According to MACE-MPA-0 (machine-learned potential), Ta2Ti3C2N3 (space group P-6m2) has a mean atomic volume of 10.6 A^3/atom.
According to r2SCAN+rVV10, SnAu2Mg (space group Fm-3m) has an E_f of -0.27 eV per atom.
According to hybrid DFT (HSE06), Cd3Zn3S2Te4 (space group Cm) (+1.5% biaxial strain in the (001) plane, other dimensions held) has a lowest Γ-point phonon frequency excluding acoustic modes (imaginary reported as negative) of 29.45 cm^-1.
According to hybrid DFT (HSE06), Al2Rh4NbTi (space group Pmm2) has a density of states within about 0.2 eV of the Fermi energy of 0.421 states/eV per atom.